First-principles data

Task: estimate the r²SCAN result for the (110) facet of MgGa5 in C2/m (3.7 Å slab).
Answer: electronic DOS in a window of about ±0.2 eV centered on the Fermi energy 0.431 states/eV per atom

Q: What does TM give for the (10-11) facet of Y2Pd4Sn in R-3m (7.7 Å slab)?
A: The electronic DOS in a window of about ±0.2 eV centered on the Fermi energy is 0.563 states/eV per atom.

Task: estimate the r2SCAN+SOC result for the (100) surface of ScAlGe in P4/nmm (15.4 Å film).
Answer: electronic DOS in a window of about ±0.2 eV centered on the Fermi energy 0.519 states/eV per atom

Q: What does GGA-PBEsol give for Sc2Cr2CSi2 in C2/m?
A: The electronic DOS in a window of about ±0.2 eV centered on the Fermi energy is 0.382 states/eV per atom, the shear modulus (VRH average) is 82.88 GPa, the VRH-averaged elastic modulus E is 211.4 GPa, the ν_VRH is 0.275, the polycrystalline longitudinal elastic wave velocity v_l is 7.726 km/s and the transverse wave speed c_T in a polycrystalline solid is 4.303 km/s.

Task: estimate the N12 result for the (010) surface of Ti2W in P21/m (4.5 Å film).
Answer: electronic DOS in a window of about ±0.2 eV centered on the Fermi energy 1.621 states/eV per atom

Q: What does HSE give for the (010) facet of V2CuGa in P21/m (9.4 Å slab)?
A: The electronic DOS in a window of about ±0.2 eV centered on the Fermi energy is 0.416 states/eV per atom.

Q: What does GGA-PBEsol give for the (100) facet of ZrNiCuSi2 in I-4m2 (7.4 Å slab)?
A: The electronic DOS in a window of about ±0.2 eV centered on the Fermi energy is 0.630 states/eV per atom.

Q: What does HSE give for the (100) facet of Sr2NiO3Cl in P4/nmm (9.5 Å slab)?
A: The electronic DOS in a window of about ±0.2 eV centered on the Fermi energy is 0.063 states/eV per atom, the electron spin polarization in an energy window around E_F is 99.90 % and the largest local spin magnetic moment μ_spin is 1.099 Bohr magnetons.